Simulation summary

At the r2SCAN+rVV10 level, one V atom on free-standing monolayer 1H-MoSe2 with O in place of one Se of the upper face (remark: not checked against measurements; assumes that the spin changes freely; a lower state that displaces an atom of the sheet isn't counted) shows a through-plane migration barrier across the sheet from the deepest site of 2.16 eV.
According to rev-vdW-DF2 on r2SCAN+rVV10 geometries, one Sc atom on free-standing single-layer h-BN with an SW (55-77) defect (remark: not checked against measurements; the highest hop lies on one face, not in the crossing) has a through-plane migration barrier across the sheet from the deepest site of 3.32 eV.
According to r2SCAN+rVV10, Ta on free-standing pristine 1L 1H-WSe2 under +2% biaxial strain (tensile) (remark: not checked against measurements; the top is a crossing of two electronic states; assumes that the spin changes freely) has a through-plane migration barrier across the sheet from the deepest site of 3.05 eV.
At the HSE06+rVV10 on r2SCAN+rVV10 geometries level, W single atom + V_S(top) in free-standing 1T-HfS2 monolayer (remark: not checked against measurements; assumes that the spin changes freely) shows a through-plane migration barrier across the sheet from the deepest site of 2.52 eV.
At the RPBE on r2SCAN+rVV10 geometries level, one V atom on free-standing monolayer 1H-MoS2 with Re in place of one Mo (remark: not checked against measurements; assumes that the spin changes freely; a lower state that displaces an atom of the sheet isn't counted) shows a through-plane migration barrier across the sheet from the deepest site of 2.05 eV.
According to r2SCAN+rVV10, lone gallium atom on a free-standing one-layer 1H-MoTe2 membrane with one vacant Te column (two Te atoms missing) (remark: not checked against measurements; leaving the opening costs more; at its deepest site the atom has taken the place of one Mo, which it pushed off) has a through-plane migration barrier across the sheet from the deepest site of 0.90 eV.
At the HSE06+rVV10 on r2SCAN+rVV10 geometries level, Pd adatom on a free-standing 1H-MoSe2 monolayer with two neighbouring V_Se2 column vacancies, top and bottom Se missing in each (remark: not checked against measurements; leaving the opening costs more) shows a through-plane migration barrier across the sheet from the deepest site of 0.14 eV.